orthorhombic Fe3Pd (space group No. 71) by DFT (PBEsol) (remark: without LO-TO splitting) => maximum zone-center phonon frequency (no LO-TO splitting) 278 cm⁻¹
orthorhombic VSn2TaO8 (space group No. 71) by MACE-MPA-0 (machine-learned potential) (remark: without LO-TO splitting) => maximum zone-center phonon frequency (no LO-TO splitting) 763 cm⁻¹
rhombohedral TlCoF6 (space group No. 148) by DFT (PBEsol) => net spin moment 0.50 Bohr magnetons per atom
orthorhombic Lu2GaSi2 (space group No. 71) by AM05 (remark: doubtful: it includes the strain energy of another functional's geometry) => enthalpy of formation -0.75 eV atom⁻¹
cubic KTaO3 (space group No. 221), ε_biax = -2% in the (110) plane by LMBJ => electron effective mass 0.53 mₑ [measured: unstrained KTaO3 (perovskite, Pm-3m): electron mass 0.8 m_e (density-of-states, Seebeck coefficient)]
monoclinic YNbSe4 (space group No. 15) by r2SCAN meta-GGA => unit-cell edge length a 8.159 Å, lattice constant b 14.15 Å, unit-cell edge length c 6.439 Å, ρ 5.531 g/cm³, mean nearest-neighbour distance 2.577 Å, cell angle beta (conventional cell) 126.5 degrees
cubic K2TeBr6 (space group Fm-3m), -3% uniaxial strain along [001] by MACE-MPA-0+D3(BJ) (machine-learned potential) => energy difference ΔE with respect to the unstrained lattice 1.178 meV atom⁻¹, uniaxial normal stress (compression negative) -0.357 GPa
tetragonal Mo2CrPtN (space group No. 123) by MN15-L (remark: doubtful) => DOS within ~0.2 eV of EF 0.703 states/eV per atom, degree of spin polarisation around EF 10.79 %, maximum local spin moment 2.929 Bohr magnetons
Pb3CdS2Se2 (space group R3m) by PET-OMAD-S (machine-learned potential) (remark: without LO-TO splitting) => maximum zone-center phonon frequency (no LO-TO splitting) 219 cm⁻¹
In7P2As4Sb (space group R3m), at 2 GPa by r2SCAN meta-GGA => unit-cell edge length a 4.275 Å, unit-cell edge length c 73.50 Å, ρ 5.511 g/cm³, mean nearest-neighbour distance 2.596 Å, minimum distance from Sb to its nearest neighbors 2.720 Å, largest Sb–ligand distance in the first coordination shell 2.796 Å
tetragonal LiAg2BiSe4 (space group No. 82) by DFT-LDA => DOS within ~0.2 eV of EF 0.331 states/eV per atom
monoclinic Pd5Hg (space group No. 12) by HSE06 hybrid DFT => theoretical energy band gap 0.00 eV
monoclinic BaV3O8 (space group No. 12) by DFT (PBEsol) => enthalpy of formation -2.63 eV atom⁻¹
cubic Pb6SnO8 (space group No. 225) by TPSS => enthalpy of formation -1.11 eV atom⁻¹
orthorhombic Ag2SnSe3 (space group No. 36), under biaxial strain of -4.5% in the (001) plane, other dimensions fixed by PBE0 => theoretical smallest direct gap 1.506 eV
rhombohedral SrPdBi2O6 (space group No. 146) by WC => direction-averaged hole mass mh (harmonic mean) 4.122 mₑ